DFT results

formula, space group, system, method, remark, substitution energy [eV]
Y2AgSn, P4/mmm, "Au substituting for Ag, 1 in 8", AM05, doubtful: it includes the strain energy of another functional's geometry, -0.84
BaSi4O9, P-6c2, "Pb substituting for Si (4-fold site), 1 in 8", GGA-PBEsol, -, 7.35
Ag5Al3, No. 160, "silicon replacing aluminum (site 1 of 3), 1 in 12", OFR2, doubtful: it includes the strain energy of another functional's geometry, 0.55
In3Ga2AsSb4, C2, "Ge substituting for Ga (site 2 of 2), 1 in 6", DFT-LDA, doubtful: it includes the strain energy of another functional's geometry, 0.92
ordered Ga0.625Al0.375As, No. 115, "bismuth replacing arsenic (next to 1 Al and 3 Ga), 1 in 32", mBEEF, doubtful: it includes the strain energy of another functional's geometry, 1.44
C14 NbCo2, P63/mmc, "Ni substituting for Co (site 1 of 2), 1 in 24", r²SCAN, -, -0.18
HfPtSi, No. 62, "tin replacing platinum, 1 in 8", HSE, doubtful: it includes the strain energy of another functional's geometry, 4.45
PdPtNi2Ge2, No. 99, "gallium replacing germanium (next to 4 Ni, 1 Pd and 4 Pt), 1 in 8", HSE, -, -0.37
TiTaSi, No. 157, "germanium replacing silicon (6-fold site), 1 in 9", DFT-LDA, doubtful: it includes the strain energy of another functional's geometry, 0.45
BaZnSn, No. 194, "gallium replacing zinc, 1 in 8", TM, doubtful: it includes the strain energy of another functional's geometry, -0.27
Mg2Ga2Al3, No. 12, "silicon replacing gallium, 1 in 8", DFT-LDA, doubtful: it includes the strain energy of another functional's geometry, 0.21
Ge6Si5C3, No. 8, "boron replacing carbon (next to 4 Ge), 1 in 6", r²SCAN, -, -1.04